Simulation summary

Task: estimate the DFT (r2SCAN) result for Ta6W5Nb in Immm (-0.5% biaxial strain in the (001) plane).
Answer: distance from niobium to the furthest atom in its first coordination sphere 2.831 Å and relative change in the (001) interplanar spacing 0.547 %

Q: What does DFT-PBEsol give for Au2 Ga2 Mg2 Zr1 in R-3m?
A: The E$_{f}$ is -0.52 eV/atom.

Task: estimate the SevenNet-0 (machine-learned potential) result for ordered Mg$_{0.875}$Zn$_{0.125}$ in P-6m2 (+1% uniaxial strain along [1-100]).
Answer: energy relative to the unstrained structure 0.160 meV/atom and longitudinal stress in uniaxial tension (+) or compression (−) 0.240 GPa

Q: What does r2SCAN+D3(BJ) give for C$_{7}$H$_{6}$N$_{2}$S$_{8}$ in C2?
A: The atomic volume is 14.1 Å³/atom.

Q: What does DFT-PBEsol give for O7 Sc2 Sr3 in I4/mmm (remark: doubtful: the average over energy may be far from the value at the Fermi level itself, and can even change the other way)?
A: The electronic DOS in a window of about ±0.4 eV centered on the Fermi energy is 0.895 states/eV per atom.

Task: estimate the DFT-PBEsol result for Ag6Ge2O7 in P21 (-1% uniaxial strain along [001]) (remark: doubtful: the gap is so narrow that the bands may be crossed or inverted).
Answer: calculated E$_{g}$^dir 0.214 eV

Q: What does hybrid DFT (HSE06) give for Ba1 Sn2 Te3 in P-3m1 (+1.2% uniaxial strain along [0001])?
A: The calculated E$_{g}$^dir is 0.989 eV, the energy relative to the unstrained structure is 0.638 meV/atom and the longitudinal stress in uniaxial tension (+) or compression (−) is 0.492 GPa.

Task: estimate the DD-r2SCANH result for CsBrF6 in R-3m.
Answer: calculated band gap E$_{g}$ 7.77 eV